DFT results

formula, space group, functional, shear modulus [GPa], Young's modulus [GPa], Poisson ratio, density [g/cm³], hydrostatic bulk modulus [GPa], universal anisotropy index, experimental value
CsSbBrF3, "P-1, no. 2", r2SCAN, 7.0, 18.2, 0.30, 4.35, 14.9, 0.61, -
ZrPdAs, Pmmn, r2SCAN, 61.0, 162, 0.33, 8.75, 156, 0.22, -
Ca3Zn2Ge4, "C2/m, no. 12", r2SCAN, 40.6, 99.2, 0.22, 4.72, 58.9, 0.48, -
La2RuIr3Ge4, "P-4m2, no. 115", r2SCAN, 50.6, 137, 0.36, 11.1, 158, 0.08, -
SrAgIn2, "Cmcm, no. 63", r2SCAN, 24.9, 63.7, 0.28, 6.78, 47.0, 0.60, -
ordered InSe0.75S0.25, "P63mc, no. 186", r2SCAN+rVV10, 15.6, 39.7, 0.27, 5.27, 26.2, 1.3, -
Ca4Ni4Ge3, "Cmcm, no. 63", r2SCAN, 33.4, 87.3, 0.30, 4.82, 73.4, 0.85, -
Y12Ni5Ga, Immm, r2SCAN, 25.4, 66.5, 0.31, 5.41, 58.6, 0.17, -
Ti6AlAs2, "P-62m, no. 189", r2SCAN, 71.1, 181, 0.28, 5.24, 132, 0.31, -
NaSeH, R3m, r2SCAN, 7.9, 21.0, 0.32, 2.95, 20.0, 2.5, -
Zr2Zn16In, R3m, r2SCAN, 65.1, 162, 0.24, 7.74, 106, 0.01, -
Sc3Mg2Cu3, Immm, r2SCAN, 37.1, 95.2, 0.28, 4.26, 72.2, 0.46, -
RhIrB, P21/m, r2SCAN, 102, 271, 0.33, 14.4, 251, 1.4, -
CrPt5, "Cmmm, no. 65", r2SCAN, 80.0, 216, 0.35, 19, 245, 0.27, -
Ba5Mg18Si13, "P-62m, no. 189", r2SCAN, 40.6, 97.1, 0.20, 3.02, 53.1, 0.00, -
HfRh5Zn4, "P4/mmm, no. 123", r2SCAN, 80.5, 212, 0.32, 11.2, 191, 0.27, -
potassium hexachlorocadmate, "R-3c, no. 167", r2SCAN+rVV10, 12.0, 30.3, 0.27, 2.61, 21.5, 0.16, "density = 2.655 g/cm³ (single crystal, 293 K, flotation)"
Y3Pt2Ge4, C2/m, r2SCAN, 51.6, 133, 0.29, 8.43, 97.4, 0.41, -
Fe6O5F7, "P1, no. 1", r2SCAN+U, 58.7, 155, 0.32, 4.53, 144, 1.4, -
Sc2Rh5AlB2, "P4/mbm, no. 127", r2SCAN, 108, 276, 0.28, 8.29, 210, 0.06, -
MgPd4Al3, "P4/mmm, no. 123", r2SCAN, 54.0, 145, 0.34, 7.59, 150, 1.6, -
V6GaP, Pm-3, r2SCAN, 91.1, 237, 0.30, 6.59, 200, 0.17, -
YAuSi, "P63/mmc, no. 194", r2SCAN, 52.3, 135, 0.29, 8.40, 100, 0.49, -
Nd2MgRuO6, "P21/c, no. 14", r2SCAN, 54.2, 147, 0.35, 7.01, 165, 1.9, -
Ca2Ni3CuAs4, "P-4m2, no. 115", r2SCAN, 43.7, 115, 0.32, 6.24, 104, 0.15, -
Mg2TaNb2O8, P-1, r2SCAN, 88.0, 226, 0.29, 6.18, 173, 0.22, -
Pr5As2O10Cl, C2/m, r2SCAN, 38.9, 103, 0.32, 5.90, 91.5, 1.6, -
Rb3K2IO6, "C2/m, no. 12", r2SCAN, 18.8, 48.7, 0.30, 4.20, 40.1, 2.6, -
BaAsF, Cmcm, r2SCAN+rVV10, 26.6, 67.8, 0.27, 5.42, 49.1, 0.63, -
LiBaB3S6, "Cc, no. 9", r2SCAN, 10.1, 26.4, 0.31, 2.47, 19.9, 2.5, -
Ti2Pt3Zn, "C2/m, no. 12", r2SCAN, 88.4, 233, 0.32, 13.8, 210, 0.88, -
MgHfGa2, "P4/mmm, no. 123", r2SCAN, 63.5, 156, 0.23, 8.13, 94.7, 0.04, -